Calculated properties

perovskite-type PbTiO$_{3}$, Cm-symmetry film with 0% equibiaxial strain in the (111) plane by r²SCAN+rVV10 (remark: not checked against measurements) => average Pb bond length 2.670 Å, shortest Pb bond length 2.516 Å, effective co-ordination number of lead 8.8, maximum atomic displacement of Pb relative to its ideal position 0.43 Å, average Ti bond length 1.936 Å, shortest Ti bond length 1.778 Å